Calculated properties

## triclinic TiAlBrCl5 (space group P1, No. 1)
DFT-HSE06 results
net magnetic moment μ: 0.1 μ_B/atom

## monoclinic TaCl3Br (space group C2/m, No. 12)
MACE-MPA-0+D3(BJ) (machine-learned potential) results
B0: 16 GPa

## monoclinic YWO4 (space group C2/c, No. 15), (010) surface, d_slab = 5.5 Å
DFT-r2SCAN results
mean distance to the closest neighbouring atom: 1.933 Å
z_max − z_min of the slab's atomic positions: 4.513 Å

## Sb6SeTe8 (space group C2/m)
rVV10 results
formation enthalpy: -0.1 eV per atom

## hexagonal TiAuAl (space group P-6m2, No. 187), (11-20) surface, d_slab = 8.7 Å
r²SCAN+SOC results
near-Fermi-level density of states (DOS, window half-width ≈ 0.2 eV): 1.036 states/eV per atom

## scheelite-type potassium tetraoxoruthenate(VII)
DFT-r2SCAN results
formation enthalpy: -1.2 eV per atom

## orthorhombic GeSiCSn (space group Pmm2, No. 25), (100) surface, d_slab = 12.6 Å
DFT-PBEsol results
remark: doubtful
work function Φ: 4.7 eV

## wurtzite indium(III) phosphide (space group P6_3mc, No. 186), Sb incorporated on the P sublattice (Sb_{P}), on 1 of 18 sublattice sites
DFT-PBEsol results
substitution energy E_sub: 0.6 eV